Calculated properties

When the reaction B(C2H5)3(g) + NH2* → NH(B(C2H5)2)* + C2H6(g) (exchange with a surface group; the two bonds swap partners) at a surface Al atom on otherwise clean AlN(10-10) (a neighbouring N bears H, 1.23 nm² cell) is calculated with transition-state theory on HSE06-D3(BJ)//r²SCAN+rVV10 (remark: not checked against measurements), the log10 of the rate constant of crossing the barrier in s⁻¹ (from the adsorbed state, 1100 °C) is 6.9, the log10 of the rate constant of crossing the barrier in s⁻¹ (from the adsorbed state, 1350 °C) is 8.0 and the log10 of the rate constant of crossing the barrier in s⁻¹ (from the adsorbed state, 1600 °C) is 8.8.
We ran r²SCAN on a complex of As-site C and a H interstitial defect in zinc-blende aluminum arsenide (F-43m) (charge 0, C3v symmetry, local vibrational mode: the 6th highest of 9, mostly of atoms other than the defect's H and C, 2-fold degenerate, in a phonon gap) (remark: its lab check passed, but had no case like this) and found that its harmonic wavenumber is 308 cm-1 and its harmonic wavenumber (D in place of the defect's H) is 301 cm-1.
We ran PBEsol ΔSCF on r²SCAN+rVV10 geometries on a C atom (in a molecule with no bond to the surface; bonded to 3 H and C) of intact adsorbed BuNH2 on dimerized Si(100) (2×1) fully covered by OH/H pairs, one per dimer, with the OH groups in line along one side of the row (adsorption density 0.85 nm⁻²) (remark: the surface is metastable, as it has a lower form) and found that its core-level C 1s binding energy (from the vacuum level of the adsorbate-free surface, calibrated to one measured line) is 289.46 eV.
We ran BEEF-vdW on rev-vdW-DF2 geometries on an ordered monolayer of the alcohol C4H10O (R-OH → RO* + H*, R = butyl, H* on a surface anion) on unpassivated (110) face of rutile-structured SnO2 (2.33 molecules per square nanometre, with 1 in the computational cell) (remark: this kind of calculation missed its lab check; sensitive to the slab's thickness; such changes were mostly too negative) and found that its change in work function on coating (the step in the vacuum level, with no band bending) is -1.19 eV.